With r2SCAN meta-GGA, we obtain for Mg6Zn3Ga in P63mc an energy width of the hyperbolic regime of 0.00 eV, a C* of 1, a CIELAB L* of 91, a redness (a*) of 0.00, a b* of 0.0 and a smallest principal plasma frequency ħω_p of 4.22 eV. With r2SCAN meta-GGA, we obtain for Tb4HfAl15 in R-3m an energy width of the hyperbolic regime of 0.00 eV, a C* of 1, a CIELAB L* of 80, a redness (a*) of 0.00, a b* of -1 and a smallest principal plasma frequency ħω_p of 3.54 eV. With r2SCAN+rVV10, we obtain for SnBi6Sb2Se in Imm2 an energy width of the hyperbolic regime of 0.00 eV, a C* of 1, a CIELAB L* of 90, a redness (a*) of 0.00, a b* of 1 and a solar absorptance of a flat surface of 28 %. Calculations on iridium ditelluride (IrTe2) in P2/m with r2SCAN meta-GGA yield an energy width of the hyperbolic regime of 0.00 eV, a C* of 2, a CIELAB L* of 76, a redness (a*) of -2, a b* of 1 and a smallest principal plasma frequency ħω_p of 1.43 eV.